[r²SCAN+rVV10] sulvanite-type Cu3TaTe4 (111), Ta termination above Te, from the bulk band edges: E_vac − E_CBM = 2.94 eV